First-principles data

BLYP predicts that the Y-Pt-Al compound YPt₂Al₃ (space group P6/mmm) has a theoretical E_gap of 0.0 eV.

EAM (force field) gives the Zr-Mg compound Zr₃Mg₂ (space group R3̄m) (remark: without LO-TO splitting) a highest Γ-point phonon frequency of 321 cm⁻¹.